DFT results

Formula, Case, Theory, Remark, Result
"MgZnO2 (Pmc2₁) with In replacing 3.12% of the Zn atoms, a dopant density of 6.6×10²⁰ cm⁻³", "ordered alloy, neutral dopants in a periodic supercell, undoped r2SCAN lattice parameters, without SOC", LAK on r2SCAN geometries, the same calculation in HSE06 missed its lab check, calculated change in the band gap (undoped host with as many electrons in jellium) -0.004 eV; rise of the absorption edge (undoped host with as many electrons in jellium) 0.742 eV; optical effective mass (undoped host with as many electrons in jellium) 0.440 m_e; unscreened plasma energy (undoped host with as many electrons in jellium) 1.44 eV
amorphous In-Ga-Zn-O (In:Ga:Zn = 2:3:1), "Ga atom (bonded to 4 O; 3.43 Å from the defect) at an O vacancy holding one H (charge +1; as H on metal; the missing O was bonded to 2 In and 2 Ga; nearest metals Ga at 1.9 Å, Ga at 2.4 Å, In at 2.4 Å, In at 2.8 Å and In at 3.4 Å)", HSE06 on r2SCAN geometries, such values missed their lab check; a learned potential made the glass, quadrupole coupling C_Q of ⁷¹Ga 12.0 MHz
amorphous Ga-Zn-O with Ga:Zn = 1:1, "Ga atom (bonded to 4 O at 1.81 to 1.92 Å) (the 5th highest in coupling of 6 such), quenched structure 3, no defects", HSE06 on r2SCAN geometries, such values missed their lab check; a learned potential made the glass, quadrupole coupling C_Q of ⁷¹Ga -17.0 MHz
aqueous complexation of the [In(C2H4NO2)2(H2O)2]⁺ cation by the C2H4NO2⁻ anion to produce [In(C2H4NO2)3] + 2 H2O, "ligand, in any protonation state: glycinate", r2SCAN-D4/SMD//B3LYP-D4 with 12 explicit outer waters, the same calculation in ωB97M-V/SMD missed its lab check; the method's mean absolute error on like measurements is 2.9 log units, log10 of the binding constant at 25 °C 5.2
[Sr(C3H2O4)(OH)(H2O)5]⁻(aq), "roughly dodecahedral, singlet, ligand bound by 2 carboxyl O; ligand, in any protonation state: malonate", B3LYP-D4/C-PCM with no outer waters, -, O-H bond length of the most positive H 0.968 Å; zero-point energy 489.8 kJ/mol; coordination number of Sr 8
the reaction H2O* + O* → 2 OH* on Al-terminated NiAl(100), -, rev-vdW-DF2, "this method missed its lab check; no saddle, as the path falls straight to the products", energy of the proposed path's top above the separately adsorbed reactants 0.05 eV
c-boron nitride, "migration of the P interstitial, path: the lowest for long-range travel, charge +1", DFT-HSE06, a rival form or path lies close; not checked against measurements, migration volume (positive if pressure raises the barrier) 1.5 Å³; slope of the migration barrier with tensile biaxial strain in the (001) plane (minimum over orientations) -178 meV/%; slope of the migration barrier with tensile biaxial strain in the (001) plane (maximum over orientations) 176 meV/%; slope of the migration barrier with tensile strain under uniaxial stress along [110] (minimum over orientations) -90 meV/%; slope of the migration barrier with tensile strain under uniaxial stress along [110] (maximum over orientations) 209 meV/%
otherwise clean AlAs(110), "reaction AsH2* + H* → AsH* + H2(g) (elimination from an adsorbed fragment; the group's H leaves with the other site's H, and its As atom bonds to that site) at two bonded surface atoms (Al-AsH2 and As-H), 1.36 nm² cell", r2SCAN+rVV10, -, length of the new As-As bond in the product 2.59 Å